First-principles data

Formula  Space group  Case  Method  Remark  Result
Rh2Si  Pnma  0.2 at.% excess Rh  PBEsol + dilute-defect thermodynamics  the same calculation in r2SCAN missed its lab check on diffusion in compounds  effective Arrhenius activation energy at 300 °C for vacancy-mechanism diffusion along [010] via V_Rh, vacancy formation included 3.07 eV; apparent b-axis diffusion activation energy at 300 °C, Si antisite–vacancy complex mechanism, formation plus migration 7.02 eV; effective activation energy for diffusion via Rh interstitials along the b axis at 300 °C (formation + migration) 4.11 eV; effective activation energy for diffusion via Si interstitials along the b axis at 300 °C (formation + migration) 5.39 eV
rhodium silicide  Pnma, orthorhombic  0.2 at.% excess Si  r²SCAN + dilute-defect thermodynamics  this method missed its lab check on diffusion in compounds; a lower path may exist  effective Arrhenius activation energy at 300 °C for vacancy-mechanism diffusion along [010] via V_Rh, vacancy formation included 3.49 eV; apparent b-axis diffusion activation energy at 300 °C, Rh antisite–vacancy complex mechanism, formation plus migration 10.15 eV; apparent b-axis diffusion activation energy at 300 °C, Si antisite–vacancy complex mechanism, formation plus migration 2.81 eV; effective activation energy for divacancy-mediated diffusion along the b axis at 300 °C (formation + migration) 4.96 eV